| Formula | Space group | Case | Theory | Remark | Result |
|---|---|---|---|---|---|
| Ag2InF5 | Cmcm | holes | r²SCAN + spin-orbit coupling | The undoped crystal's own electrons and holes change the coefficient by 10 μV/K or more up to 10¹⁸ per cm³ at 900 K, and the second set's often at heavier doping and lower temperature too. Those values hang on the gap, and on giving electrons and holes the same relaxation time. r2SCAN usually makes a gap too narrow. HSE06 gives these bands a gap of 2.94 eV; The holes are so heavy that they may hop rather than move in bands, which the calculation assumes | Seebeck coefficient at 600 K (doping 1e+18 per cm³) 781 μV/K; Seebeck coefficient at 600 K (doping 1e+19 per cm³) 583 μV/K; Seebeck coefficient at 600 K (doping 1e+20 per cm³) 384 μV/K; Seebeck coefficient at 600 K (doping 1e+21 per cm³) 183 μV/K |
| CaSi2O5 | P-1 | holes | HSE06 + spin-orbit coupling | - | Seebeck coefficient at 600 K (doping 1e+18 per cm³) 738 μV/K; Seebeck coefficient at 600 K (doping 1e+19 per cm³) 539 μV/K; Seebeck coefficient at 600 K (doping 1e+20 per cm³) 341 μV/K; Seebeck coefficient at 600 K (doping 1e+21 per cm³) 142 μV/K |
| orthorhombic AlGaInSb₃ | Imm2, No. 44 | holes | r²SCAN + spin-orbit coupling | The undoped crystal's own electrons and holes change the coefficient by 10 μV/K or more up to 10¹⁸ per cm³ at 600 K and up to 10¹⁹ at 900 K, and the second set's often at heavier doping and lower temperature too. Those values, of which some even have their sign reversed, hang on the gap, and on giving electrons and holes the same relaxation time. r2SCAN usually makes a gap too narrow. HSE06 gives these bands a gap of 0.72 eV | Seebeck coefficient at 600 K (doping 1e+18 per cm³) 471 μV/K; Seebeck coefficient at 600 K (doping 1e+19 per cm³) 305 μV/K; Seebeck coefficient at 600 K (doping 1e+20 per cm³) 142 μV/K |
| tetragonal Ca₂Sr₂As₂O | I4/mmm, No. 139 | electrons in the conduction band | HSE06 + spin-orbit coupling | - | Seebeck coefficient at 600 K (doping 1e+18 per cm³) -442 μV/K; Seebeck coefficient at 600 K (doping 1e+19 per cm³) -248 μV/K; Seebeck coefficient at 600 K (doping 1e+20 per cm³) -93 μV/K |
| monoclinic Zr₂BaO₅ | C2/m, No. 12 | electrons in the conduction band | HSE06 + spin-orbit coupling | - | Seebeck coefficient at 600 K (doping 1e+18 per cm³) -604 μV/K; Seebeck coefficient at 600 K (doping 1e+19 per cm³) -406 μV/K; Seebeck coefficient at 600 K (doping 1e+20 per cm³) -215 μV/K; Seebeck coefficient at 600 K (doping 1e+21 per cm³) -61 μV/K |
| AgMgInF6 | P42nm | holes | r²SCAN + spin-orbit coupling | The holes are so heavy that they may hop rather than move in bands, which the calculation assumes | Seebeck coefficient at 600 K (doping 1e+18 per cm³) 834 μV/K; Seebeck coefficient at 600 K (doping 1e+19 per cm³) 635 μV/K; Seebeck coefficient at 600 K (doping 1e+20 per cm³) 436 μV/K; Seebeck coefficient at 600 K (doping 1e+21 per cm³) 234 μV/K |
| rhombohedral CsBrF₆ (caesium hexafluorobromate) | R3̄, No. 148 | electrons in the conduction band | HSE06 + spin-orbit coupling | The electrons are so heavy that they may hop rather than move in bands, which the calculation assumes | Seebeck coefficient at 600 K (doping 1e+18 per cm³) -805 μV/K; Seebeck coefficient at 600 K (doping 1e+19 per cm³) -606 μV/K; Seebeck coefficient at 600 K (doping 1e+20 per cm³) -408 μV/K; Seebeck coefficient at 600 K (doping 1e+21 per cm³) -205 μV/K |
| tetragonal AlMg₁₄CuO₁₆ | P4/mmm, No. 123 | holes | r²SCAN + spin-orbit coupling | The undoped crystal's own electrons and holes change the coefficient by 10 μV/K or more up to 10¹⁹ per cm³ at 900 K, and the second set's often at heavier doping and lower temperature too. Those values, of which some even have their sign reversed, hang on the gap, and on giving electrons and holes the same relaxation time. r2SCAN usually makes a gap too narrow. HSE06 gives these bands a gap of 2.36 eV | Seebeck coefficient at 600 K (doping 1e+18 per cm³) 727 μV/K; Seebeck coefficient at 600 K (doping 1e+19 per cm³) 530 μV/K; Seebeck coefficient at 600 K (doping 1e+20 per cm³) 330 μV/K; Seebeck coefficient at 600 K (doping 1e+21 per cm³) 119 μV/K |
| tetragonal CdBeSi₂P₄ | I4̄, No. 82 | electrons in the conduction band | HSE06 + spin-orbit coupling | - | Seebeck coefficient at 600 K (doping 1e+18 per cm³) -610 μV/K; Seebeck coefficient at 600 K (doping 1e+19 per cm³) -412 μV/K; Seebeck coefficient at 600 K (doping 1e+20 per cm³) -222 μV/K; Seebeck coefficient at 600 K (doping 1e+21 per cm³) -81 μV/K |
| monoclinic Sr₅Ge₂N₆ | C2/c, No. 15 | electrons in the conduction band | HSE06 + spin-orbit coupling | - | Seebeck coefficient at 600 K (doping 1e+18 per cm³) -430 μV/K; Seebeck coefficient at 600 K (doping 1e+19 per cm³) -238 μV/K; Seebeck coefficient at 600 K (doping 1e+20 per cm³) -83 μV/K |
| monoclinic In₂Cu₂TeS₃ | C2, No. 5 | electrons in the conduction band | HSE06 + spin-orbit coupling | - | Seebeck coefficient at 600 K (doping 1e+18 per cm³) -331 μV/K; Seebeck coefficient at 600 K (doping 1e+19 per cm³) -153 μV/K; Seebeck coefficient at 600 K (doping 1e+20 per cm³) -50 μV/K |
| orthorhombic Bi₂ZnBa₂ | Ibam, No. 72 | electrons in the conduction band | HSE06 + spin-orbit coupling | - | Seebeck coefficient at 600 K (doping 1e+18 per cm³) 26 μV/K; Seebeck coefficient at 600 K (doping 1e+19 per cm³) 19 μV/K; Seebeck coefficient at 600 K (doping 1e+20 per cm³) -50 μV/K; Seebeck coefficient at 600 K (doping 1e+21 per cm³) -65 μV/K |
| monoclinic In₃Y₂LaTe₆ | C2/m, No. 12 | holes | r²SCAN + spin-orbit coupling | The undoped crystal's own electrons and holes change the coefficient by 10 μV/K or more up to 10¹⁸ per cm³ at 300 K, up to 10¹⁹ at 600 K and up to 10¹⁹ at 900 K, and the second set's often at heavier doping and lower temperature too. Those values hang on the gap, and on giving electrons and holes the same relaxation time. r2SCAN usually makes a gap too narrow. HSE06 gives these bands a gap of 0.28 eV | Seebeck coefficient at 600 K (doping 1e+18 per cm³) 76 μV/K; Seebeck coefficient at 600 K (doping 1e+19 per cm³) 132 μV/K; Seebeck coefficient at 600 K (doping 1e+20 per cm³) 59 μV/K |
| monoclinic SrGe₃S₄ | Pm, No. 6 | electrons in the conduction band | r²SCAN + spin-orbit coupling | The undoped crystal's own electrons and holes change the coefficient by 10 μV/K or more up to 10¹⁸ per cm³ at 900 K, and the second set's often at heavier doping and lower temperature too. Those values hang on the gap, and on giving electrons and holes the same relaxation time. r2SCAN usually makes a gap too narrow. HSE06 gives these bands a gap of 1.19 eV | Seebeck coefficient at 600 K (doping 1e+18 per cm³) -492 μV/K; Seebeck coefficient at 600 K (doping 1e+19 per cm³) -295 μV/K; Seebeck coefficient at 600 K (doping 1e+20 per cm³) -108 μV/K |
| monoclinic BaCl₂·2H₂O | P2₁/c, No. 14 | holes | r²SCAN + spin-orbit coupling | The holes are so heavy that they may hop rather than move in bands, which the calculation assumes | Seebeck coefficient at 600 K (doping 1e+18 per cm³) 778 μV/K; Seebeck coefficient at 600 K (doping 1e+19 per cm³) 580 μV/K; Seebeck coefficient at 600 K (doping 1e+20 per cm³) 382 μV/K; Seebeck coefficient at 600 K (doping 1e+21 per cm³) 192 μV/K |
| NaCdAs | Pnma | electrons | HSE06 + spin-orbit coupling | - | Seebeck coefficient at 600 K (doping 1e+18 per cm³) -137 μV/K; Seebeck coefficient at 600 K (doping 1e+19 per cm³) -71 μV/K |